Calculated properties

According to PET-OMAD-S (machine-learned potential), KLaAsCl [R3m, rhombohedral] has a polycrystalline shear modulus in the Voigt-Reuss-Hill approximation of 13.23 GPa, a modulus of elasticity (Hill average) of 34.29 GPa, a C11 of 50.26 GPa, a C12 of 24.71 GPa, a C13 of 16.75 GPa and a C33 of 39.46 GPa.